Calculated properties

[r2SCAN+rVV10] bare NiAl(110), S atom (bonded to 2 Ni and 2 Al of the surface) of adsorbed atomic S, coverage 1.08 per nm²: bond length between adsorbate S and surface Ni = 2.25 angstrom, bond length between adsorbate S and surface Al = 2.43 angstrom, vertical position with respect to the top non-H surface atom prior to adsorption = 1.4 angstrom